Calculated properties

According to r2SCAN+rVV10, Br4Cs2S2U (C2/m) has a distance to the convex hull of 113 meV per atom, a cohesion energy of 3.79 eV atom⁻¹, a D_calc of 4.81 g/cc and a DFT+SOC formation energy of -1.626 eV atom⁻¹.
At the r²SCAN level, FNa5O16Si4Y4 (I-4) shows a bulk modulus K of 116 GPa.
At the r2SCAN shifted to the HSE06 gap level, ordered CaHf0.5Ti0.5N2 (P2/m) shows a refractive index (589 nm, 30° from c) of 3.61, a refractive index nb at 589 nm of 3.86 and a principal refractive index at 589 nm (11° from a) of 3.91.
According to r²SCAN, NpAl3 (Pm-3m) has a spectral reflectance R(λ) at 450 nm of 55 %, a spectral reflectance R(λ) at 550 nm of 56 %, a spectral reflectance R(λ) at 633 nm of 54 % and a spectral reflectance R(λ) at 650 nm of 54 %.